Calculated properties

Compound; Case; Method; Remark; Nuclear quadrupole coupling constant C_Q of ¹⁷O [MHz]
underdense amorphous InGaZnO₄ of density 5.24 g/cm³; "O atom (bonded to 1 In, 2 Ga and 1 Zn; to 1 In and 2 Ga without the defect; 3.89 Å from the defect) at interstitial H (charge +1; as a hydroxyl; nearest metals Ga at 2.3 Å, Zn at 2.6 Å, Zn at 2.8 Å, Ga at 3.3 Å and In at 3.5 Å)"; LAK on r2SCAN geometries; "such values missed their lab check; a learned potential made the glass"; 3.65